First-principles data

crystal & space group & system & functional & remark & surface energy [J/m2] \\
\hline
K$_{2}$Mg$_{2}$Si$_{2}$O$_{7}$ & P$\bar{3}$1m & (10$\bar{1}$0) face, film 4.4 angstroms in thickness & LDA & doubtful: it includes the strain energy of another functional's geometry & 1.22 \\
BaCuSF & P4/nmm & (100) face, film 12.1 angstroms in thickness & r2SCAN+D4+SOC & doubtful: it includes the strain energy of another functional's geometry & 0.60 \\
NiAl & P3m1 & (11$\bar{2}$0) face, film 6.8 angstroms in thickness & r2SCAN & doubtful: it includes the strain energy of another functional's geometry & 1.56 \\
Hf2PtSi2 & P4/mbm & (100) surface, 12.6 Å film & PBEsol & - & 2.16 \\